Calculated properties

r2SCAN gives monoclinic Ge2Pb2Si (Cm, #8) (+2% uniaxial strain along [100]) a maximum distance from Ge to its first-shell neighbors of 2.818 Å and an average transverse strain of -0.504 %.

r²SCAN+rVV10 gives orthorhombic C7Ge2Si3 (Amm2, #38) (at 2 GPa) (remark: doubtful: the result may have an error that comes from the set-up or the analysis) a maximum distance from Ge to its first-shell neighbors of 1.855 Å.

r2SCAN predicts that orthorhombic CGe2Si2 (Imm2, #44) (at 12 GPa) has a maximum distance from Ge to its first-shell neighbors of 2.312 Å and a volumetric strain of -8.629 %.

r2SCAN gives monoclinic C6Ge5Si3 (Cm, #8) (-1% biaxial strain in the (001) plane) a maximum distance from Ge to its first-shell neighbors of 2.056 Å and a strain perpendicular to the (001) plane of 0.754 %.

r2SCAN gives Ge5Si4C (Imm2) (at 5 GPa) a maximum distance from Ge to its first-shell neighbors of 2.365 Å and a volumetric strain of -4.705 %.

r2SCAN predicts that monoclinic Ge5Sn (Cm, #8) (at 0.5 GPa) has a maximum distance from Ge to its first-shell neighbors of 2.624 Å.

PBEsol predicts that FeCo2Ge4 (C2/m) (+0.8% biaxial strain in the (001) plane) has a maximum distance from Ge to its first-shell neighbors of 2.459 Å and a strain perpendicular to the (001) plane of -0.590 %.

r2SCAN predicts that orthorhombic GeSi3W2 (Amm2, #38) (+2.4% uniaxial strain along [100]) has a maximum distance from Ge to its first-shell neighbors of 2.708 Å and an average transverse strain of -0.300 %.

r2SCAN predicts that orthorhombic Fe4GeP3Sr2 (Amm2, #38) has a maximum distance from Ge to its first-shell neighbors of 2.311 Å.

PBEsol predicts that orthorhombic Ge2PtTi (Pmc2_1, #26) (-3% uniaxial strain along [010]) has a maximum distance from Ge to its first-shell neighbors of 2.922 Å and an average transverse strain of 1.504 %.

r2SCAN gives orthorhombic Ba3Ge4 (Immm, #71) (at 4.5 GPa) a maximum distance from Ge to its first-shell neighbors of 2.508 Å and a volumetric strain of -9.203 %.

HSE06 gives Cu2ZnGeS4 (Ama2) (-1% biaxial strain in the (001) plane) a maximum distance from Ge to its first-shell neighbors of 2.281 Å and a strain perpendicular to the (001) plane of 0.914 %.

HSE06 gives alpha-PbO2-type GeO2 a maximum distance from Ge to its first-shell neighbors of 1.934 Å.

r2SCAN gives monoclinic Ge2LaMo2O16Y3 (C2, #5) (+1.5% biaxial strain in the (010) plane) a maximum distance from Ge to its first-shell neighbors of 1.800 Å and a strain perpendicular to the (010) plane of -1.225 %.

r2SCAN predicts that monoclinic AgGe2Te3 (C2/c, #15) (-1% biaxial strain in the (010) plane) has a maximum distance from Ge to its first-shell neighbors of 3.023 Å and a strain perpendicular to the (010) plane of 0.955 %.

r²SCAN+rVV10 gives triclinic Cl16Ge3Sn3 (P1, #1) (+3% uniaxial strain along [100]) a maximum distance from Ge to its first-shell neighbors of 2.499 Å and an average transverse strain of -0.531 %.